First-principles data

formula, space group, case, theory, result, lab value
BaHfN2, #160, -2.4% biaxial strain in the (0001) plane, PBEsol, static dielectric constant 12.5, -
HfZr2SiO8, #82, at 20 GPa, PBEsol, computed min. direct gap 4.396 eV, -
GeSiO4, Cmmm, on the lattice of HfSiO4, GW (G0W0@PBEsol), computed band-gap energy 2.37 eV, -
AgLiH2O2, #6, at 16 GPa, PBEsol, computed band-gap energy 0.00 eV, -
manganese gallium nitride, #221, -, r²SCAN, DOS near E_F (about ±0.2 eV) 0.632 states/eV per atom; spin polarization near E_F -36.95 %; maximum local spin moment 2.883 μB, "ordered moment 2.34 μB (cubic, for Mn, 4.2 K)"
TiTa2V5C4, #156, -4.5% biaxial strain in the (0001) plane, PBEsol, DOS near E_F (about ±0.4 eV) 0.566 states/eV per atom; E(ε) − E(0) 85.15 meV atom⁻¹; mean in-plane stress σ_∥ (positive = tensile) -27.96 GPa, -
In7P6As, #44, -1% uniaxial strain along [001], PET-OMat-S (machine-learned potential), cell volume per atom 26.8 Å^3/atom, -
SnGe2Se3, #12, -, PET-OMat-S (machine-learned potential), cell volume per atom 24.5 Å^3/atom, -
Al7As4Sb3, #160, -1.5% biaxial strain in the (0001) plane, PBE, lattice parameter a 4.142 Å; cell parameter along the c axis 72.77 Å; crystallographic density D_x 3.933 g/cm^3; mean NN distance 2.525 Å; minimum first-shell coordination distance d_min of Al 2.482 Å; maximum distance from Al to its first-shell neighbors 2.684 Å, -
full-Heusler TiNi2In, -, +1.5% biaxial strain in the (001) plane, MACE-MPA-0 (machine-learned potential), E(ε) − E(0) 1.890 meV atom⁻¹; mean in-plane stress σ_∥ (positive = tensile) 1.472 GPa, -
TiWAl6, P4/mmm, -1.6% biaxial strain in the (001) plane, WC, DOS near E_F (about ±0.2 eV) 0.324 states/eV per atom, -
Mn3Fe2Ni5, #123, +0.75% biaxial strain in the (001) plane, PBE, lattice parameter a 2.999 Å; cell parameter along the c axis 13.51 Å; crystallographic density D_x 7.790 g/cm^3; mean NN distance 2.506 Å; minimum first-shell coordination distance d_min of Ni 2.459 Å; maximum distance from Ni to its first-shell neighbors 2.999 Å, -